Simulation summary

Within LDA on r²SCAN+rVV10 geometries, a free-standing (100) film of 6 cation layers cut from polar orthorhombic (Pca21) ZrO2 (polar axis c, 1×2 cell, bare, doped with 2 Sc for Zr and 1 O vacancy per 51 Å² cell, dopants in the second cation layer) (remark: the same calculation in r2SCAN+rVV10 missed its lab check; includes a move of the O vacancy to the surface; includes a rearrangement of a face with the dopants in the middle) is found to have a segregation energy from the film center, negative if favorable of -0.247 eV per Sc.